DFT results

According to DD-r2SCAN, a Li_Al center in wurtzite aluminum nitride in #186 (total magnetic moment 3 μB for q = +1 and 2 μB for q = 0, metastable configuration at q = 0) (remark: the spin is unsure; such values missed their lab check) has a ΔE_rel at q = +1, initial geometry q = 0 of 0.80 eV, a Huang–Rhys factor S for relaxation in charge state +1 from the geometry of charge state 0 of 13, an energy of the effective phonon mode at charge +1, 1D configuration coordinate for the +1/0 transition of 56 meV, a ΔE_rel at q = 0, initial geometry q = +1 of 0.88 eV, a Huang–Rhys factor S for relaxation in charge state 0 from the geometry of charge state +1 of 13 and an energy of the effective phonon mode at charge 0, 1D configuration coordinate for the +1/0 transition of 62 meV.
At the rev-vdW-DF2//r2SCAN+rVV10 level, the reaction Zr* + 4 F* + 2 iPrOH(g) → Zr vacancy + ZrF2(OiPr)2(g) + 2 HF(g) at a top Zr atom (originally bonded to 6 F; already out on the surface, 6.4 Å from its lattice site) on fluorinated (-111) facet of m-ZrO2 carrying 18.0 F per square nanometre (reconstructed surface, 1.33 nm² cell) (remark: r2SCAN+rVV10 missed its lab check on which materials etch; the last uptake includes an O atom's return to its site; the surface has many rebuilt forms, and lower ones may exist; the surface is metastable, as it has a lower form) shows a net reaction energy per atom removed of 2.73 eV.
At the DFT-PBEsol level, polar orthorhombic (Pca21) Hf0.5Zr0.5O2 with Sr on 6.25% of the cation sites and compensating vacancies on 3.12% of the O sites ((111) layer under equibiaxial strain of 0%, one Hf15Zr15Sr2O62 special quasi-random cell, domain-wall-free switching with interchange of spacer and polar sublayers) (remark: not checked against measurements) shows a polarization switching barrier of 53.9 meV per formula unit, an E_reversed − E_initial (dopants fixed in place) of 51.8 meV per formula unit and a spontaneous polarization P_s (half the switched charge along c) of 39.5 μC/cm².
According to DFT (r2SCAN), an intact Al–O bond close to the Al2O3/InAs(001) interface with In termination (2.4 Å into the amorphous Al2O3 from interface 1, the upper cation-terminated (001) face of InAs against Al2O3, total charge 0, reaction: among the atoms of Al-O + H2, a step that breaks O-Al, O-Al, Al-O, Al-O, Al-O, Al-O and H-H and forms In-H, Al-O, Al-O, O-Al and O-H) (remark: one path at one site in one model; not checked against measurements) has an energy change from the isolated neutral site and gaseous H2 to the initial state of 0.44 eV and a relative energy of the final state (zero: separated neutral site and H2 gas molecule) of 0.60 eV.
At the RPBE//rev-vdW-DF2 level, the reaction Co(iPr-dad)2* → Co(iPr-dad)* + iPr-dad* on Co/Si-terminated CoSi(100) precovered with 0.6 iPr-dad per nm² (1.56 nm² cell, iPr-dad: 1,4-diisopropyl-1,4-diazabutadiene) (remark: close to its periodic image, so may depend on the cell's size; a lower path may have been missed; only an estimate, as no saddle converged; the reactant is unbound in this method, so this means little) shows an E_a from the adsorbed reactant of 2.94 eV.
At the PBEsol ΔSCF on r2SCAN+rVV10 geometries level, a C atom (bonded to 3 H and N; C-N 1.46 Å) of intact adsorbed Zr(NMe2)4 on amorphous Si3N4 with 4.3 NH2 and 4.3 NH per nm² (coverage 0.86 per nm²) (remark: not checked against measurements; one small patch, and a learned potential made the glass; the surface is metastable, as it has a lower form; partly dissociated, with a bond stretched by over 18%; a bond of the surface opens) shows a C 1s CLS relative to gas-phase Zr(NMe2)4 reference (C bonded to 3 H and N, mean over 8 atoms) of -1.83 eV.
At the rev-vdW-DF2 level, SiH2CH3/IrSi(011) (b < a < c setting, Si-terminated) with 8.9 Cl/nm² preadsorbed (surface cell area 1.57 nm²) shows a minimum adsorbate–surface Si–Ir distance of 2.41 Å, a shortest Si_ads–Si_surf distance of 2.83 Å, a minimum adsorbate–surface H–Ir distance of 1.67 Å, a longest intra-adsorbate C-H bond length of 1.10 Å, an intramolecular C–Si bond length of the adsorbed species of 1.87 Å and a longest intra-adsorbate Si-H bond length of 1.75 Å.
According to hybrid DFT (HSE06), Y on Al's site next to Zr on Al's site in alpha-Al2O3 in R-3c (charge 0, spin 1/2, about C3 symmetry, nucleus: O with 4 Al at 1.86 to 1.99 Å, 3.39 Å from the atom with the most spin, mean of 3 alike) has an oxygen-17 hyperfine interaction tensor eigenvalue closest to zero of -1.93 MHz, an intermediate-magnitude principal value of the ¹⁷O hyperfine tensor of -1.98 MHz, a ¹⁷O principal hyperfine coupling constant (largest in magnitude) of -3.54 MHz and a core correction A_1c to the ¹⁷O Fermi-contact hyperfine coupling of 0.20 MHz.
According to RPBE//rev-vdW-DF2, the step in which adsorbed AlI3 and adsorbed NiCl2 react to give adsorbed AlClI3 and adsorbed NiCl on Al-terminated NiAl(100) (remark: close to its periodic image, so may depend on the cell's size; further bonds break past the saddle) has a ΔE‡ from the separately adsorbed reactants of 0.71 eV.
At the PBEsol + non-self-consistent spin-orbit coupling on rescaled r2SCAN geometries level, an unsupported (111) film with a thickness of 0.71 nm, made of gold in #225 (3 atomic layers thick, top surface covered by an ordered fluorine overlayer at 6.8 atoms nm⁻², T = 300 K, current ∥ [1-21]) (remark: not checked against measurements) shows a width-normalized ballistic conductance at ΔE_F = -0.2 eV of 6.65 G₀/nm, a width-normalized ballistic conductance at ΔE_F = -0.1 eV of 6.73 G₀/nm, a width-normalized ballistic conductance at ΔE_F = +0.1 eV of 6.81 G₀/nm and a width-normalized ballistic conductance at ΔE_F = +0.2 eV of 6.84 G₀/nm.
At the rev-vdW-DF2 level, the band of the Si-H stretch of SiH bonded to Ge and two Si (one mode per cell) at the reacting site after the step SiH3Cl(g) → SiH2Cl* + H* (at the two atoms of one dimer (bare Si and bare Ge)) on clean, 2×1-reconstructed (001) face of silicon (cell area 2.4 nm²) (remark: the product may have lower forms) shows a harmonic vibrational wavenumber ν̃ of 2080 1/cm.
According to rev-vdW-DF2, AlClF adsorbed on Al/Ru-terminated RuAl(110) has a minimum adsorbate–surface Al–Ru distance of 2.39 Å, a shortest Al_ads–Al_surf distance of 3.07 Å, a minimum adsorbate–surface Cl–Ru distance of 2.54 Å, an intramolecular Al–Cl bond length of the adsorbed species of 2.24 Å and an intramolecular Al–F bond length of the adsorbed species of 1.67 Å.
According to transition-state theory with Eckart tunneling on r2SCAN-D4//ωB97X-D3(BJ), the silyl-transfer reaction NbI5 + SiHCl3 → Nb(SiCl3)I4 + HI in the gas phase (remark: not checked against measurements) has a log10 of the high-pressure-limit rate constant (cm³ molecule⁻¹ s⁻¹) at 100 °C of -31.1, a log10 of the high-pressure-limit rate constant (cm³ molecule⁻¹ s⁻¹) at 200 °C of -28.0, a log10 of the high-pressure-limit rate constant (cm³ molecule⁻¹ s⁻¹) at 300 °C of -25.9 and a log10 of the high-pressure-limit rate constant (cm³ molecule⁻¹ s⁻¹) at 400 °C of -24.5.
At the hybrid DFT (HSE06) level, the (Zn_Ga–Zr_Ga) defect complex in beta-gallium(III) oxide in #12 (charge +1, spin 1/2, on the Ga site with 4 O at a mean 1.84 Å and the Ga site with 6 O at a mean 2.00 Å, about C1 symmetry, nucleus: Ga with 4 O at 1.83 to 1.87 Å, 3.19 Å from the atom with the most spin) shows a nuclear quadrupole coupling constant (NQCC) of gallium-69 of 19.4 MHz, an electric field gradient asymmetry parameter of 0.82, a net unpaired spin inside the atomic Voronoi polyhedron of -0.003 electrons, a s contribution to the site's PAW-sphere spin magnetisation of -0.002 electrons, a site-projected net spin of p character (PAW sphere) of -0.003 electrons and a N_d↑ − N_d↓ in the atom's PAW sphere of 0.001 electrons.
According to r2SCAN with semicore states, an O atom (bonded to 1 In and 3 Zn at 1.98 to 2.10 Å) in amorphous In-Zn oxide (In:Zn = 1:5) (defect-free, quenched sample 5) (remark: such values missed their lab check; a learned potential made the glass; the sign means little, as η is near 1) has a C_Q(¹⁷O) of 3.05 MHz.
According to HSE06-D3//r2SCAN+rVV10, acetylacetone (enol) adsorbed on Ge(111), with one H on each top Ge atom (coverage 0.80 per nm², intact) (remark: not checked against measurements) has an E_ad (negative values indicate attraction to the surface) of -0.44 eV.
According to DFT-PBEsol, a single Mn adatom on the Ti(0001) surface (remark: the program warned about an electronic state; functionals disagree on its spin) has a nearest-neighbor Ti distance at the saddle point of the minimum-barrier hop of 2.56 Å, an adatom height at the transition state of the easiest hop, relative to the clean surface's outermost atom of 1.91 Å and a size of the adatom's Hirshfeld spin moment at the activated state of the easiest hop of 3.85 μB.
At the DFT-PBEsol level, randomly placed Mg atoms on Cu sites in Cu in Fm-3m (12.0 per 100 lattice sites) shows a typical Mg–Mg NN distance of 2.78 Å, a typical separation of Mg from its nearest Cu neighbour of 2.54 Å and a typical Cu–Cu NN distance of 2.48 Å.
At the DFT (r2SCAN) level, an O atom (bonded to 3 In and 1 Ga; 3.21 Å from the defect) at interstitial H (charge -1; as H on metal; nearest metals In at 1.8 Å, Zn at 2.5 Å, Ga at 2.9 Å, In at 3.1 Å and Ga at 3.1 Å) in InGaZnO4 (amorphous, quench rate = 3 K/ps) (remark: such values missed their lab check; a learned potential made the glass; usually not the lowest form at this charge; includes a lasting rearrangement of the glass) shows a C_Q(¹⁷O) of 2.21 MHz and a quadrupolar asymmetry parameter η_Q of 0.78.
According to rev-vdW-DF2, the Co(CH2CHCH2)(CO)3* + O* → Co(CH2CHCH)(CO)3* + OH* step on the (0001) surface of Co (remark: this method missed its lab check; a ligand is bound by another atom than usual) has a ΔE‡ from the separately adsorbed reactants of 1.18 eV.
At the DFT (LDA) level, a monolayer of SnS-type SnSiS2 whose upper sublayer holds Si and S and whose lower sublayer holds Sn and S (relaxed from a polar initial structure) (remark: not checked against measurements; another form is lower than the polar one) shows a mean effective charge of a metal cation over its polar off-centre shift of 4.5 e.
At the HISS level, the F-decorated V_O near the interface between Al2O3 and GaN(0001) (N-face (000-1) GaN/a-Al2O3 interface 2, 1.1 Å into the Al2O3) (remark: one site in one model; the defect moves or rebonds away from this site; not checked against measurements) shows an E_b vs. free F atom (E_F = E_v + E_g/2 in GaN, > 0 if bound) of 6.96 eV and an E_bind(F) (isolated-atom reference, exothermic positive, E_F = E_CBM of GaN) of 4.93 eV.
At the r2SCAN-D4/SMD//B3LYP-D4 with no outer waters level, the aqueous conversion of [MoO3(C7H4O3)(H2O)]²⁻ (distorted octahedral, singlet, ligand bound by 1 carboxyl O and 1 phenolic O) to [MoO3(C7H4O3)]²⁻ (trigonal bipyramidal, singlet, ligand bound by 1 carboxyl O and 1 phenolic O) (balanced by liquid water; ligand, in any protonation state: salicylate) (remark: not checked against measurements) shows a standard Gibbs energy difference (products − reactants) at 25 °C of -7.4 kJ mol⁻¹.
At the DFT-PBEsol level, F diffusing along the (11-21)[1-100] STGB of hcp Ru (remark: the same calculation in r2SCAN missed its lab check) shows a sum of migration energy along [1-100] and any defect formation energy of 2.25 eV, a sum of migration energy along [11-2-6] and any defect formation energy of 2.25 eV, an activation energy in the easiest direction minus the bulk value of 0.32 eV and a Q_gb,min − Q_bulk + E_seg of -0.84 eV.